Calculated properties

Compound; Case; Functional; Remark; Arrhenius activation energy for molecular desorption (250 °C) [eV]; log10 k_des (k_des in s⁻¹) for desorption of the intact molecule at 150 °C; log10 k_des (k_des in s⁻¹) for desorption of the intact molecule at 250 °C
methylated amorphous SiO2 (a model of SiOCH), with 2.8 Si-CH3 and 1.4 OH per nm²; "H2O adsorbed on a full inhibitor layer of bis(dimethylamino)dimethylsilane (bound by SiMe2(NMe2)2 + H* → SiC4H12N* + C2H7N; 0.7 per nm²), 1.45 nm² cell"; transition-state theory on rev-vdW-DF2//r2SCAN+rVV10; "r2SCAN+rVV10 missed its lab check on layers' densities and losses; one patch of a glass that a learned potential made; the slab may have a lower form"; 0.16; 12.5; 12.9